Simulation summary

Calculations on the WTeSe/zirconium nitride bromide vdW heterojunction with r²SCAN+rVV10 with HSE06 band edges yield an electron barrier from the lower sheet into the upper of 0.539 eV.

With r²SCAN+rVV10 with HSE06 band edges, we obtain for the bismuth telluride/In2Se3-tet vdW heterojunction an electron barrier from the lower sheet into the upper of -1.03 eV.

With r²SCAN+rVV10 with HSE06 band edges, we obtain for the In2Se3-tet/WSi2N4 vdW heterojunction an electron barrier from the lower sheet into the upper of -1.02 eV.

Calculations on the gallium(II) sulfide/antimony telluride vdW heterojunction with r²SCAN+rVV10 with HSE06 band edges yield an electron barrier from the lower sheet into the upper of 0.960 eV.

Calculations on ZnPS3 on PtSe2 with r²SCAN+rVV10 with HSE06 band edges yield an electron barrier from the lower sheet into the upper of 0.711 eV.

With r²SCAN+rVV10 with HSE06 band edges, we obtain for MoTeS on MgPSe3 an electron barrier from the lower sheet into the upper of -1.15 eV.

Calculations on the molybdenum sulfide selenide/HfSeS vdW heterojunction with r²SCAN+rVV10 with HSE06 band edges yield an electron barrier from the lower sheet into the upper of 0.366 eV.

Calculations on the lanthanum oxyiodide/molybdenum disulfide vdW heterojunction with r²SCAN+rVV10 with HSE06 band edges yield an electron barrier from the lower sheet into the upper of 1.67 eV.

With r²SCAN+rVV10 with HSE06 band edges, we obtain for the CaFI/tin disulfide vdW heterojunction an electron barrier from the lower sheet into the upper of 3.14 eV.

With r²SCAN+rVV10 with HSE06 band edges, we obtain for the zirconium nitride iodide/gallium(II) sulfide vdW heterojunction an electron barrier from the lower sheet into the upper of -0.688 eV.

With r²SCAN+rVV10 with HSE06 band edges, we obtain for the titanium nitride bromide/SiH vdW heterojunction (remark: unreliable, as it has next to no gap) an electron barrier from the lower sheet into the upper of -2.37 eV.

Calculations on phosphorene on Bi2Te2S with r²SCAN+rVV10 with HSE06 band edges yield an electron barrier from the lower sheet into the upper of 1.09 eV.

With r²SCAN+rVV10 with HSE06 band edges, we obtain for PtSeS on Mo0.25W0.75Te2 an electron barrier from the lower sheet into the upper of -0.847 eV.

With r²SCAN+rVV10 with HSE06 band edges, we obtain for the phosphorene/cadmium iodide vdW heterojunction an electron barrier from the lower sheet into the upper of -0.285 eV.

Calculations on the Mo0.75W0.25Se2/hafnium nitride iodide vdW heterojunction with r²SCAN+rVV10 with HSE06 band edges yield an electron barrier from the lower sheet into the upper of 0.127 eV.

With r²SCAN+rVV10 with HSE06 band edges, we obtain for the ZnPS3/MgPSe3 vdW heterojunction an electron barrier from the lower sheet into the upper of 0.200 eV.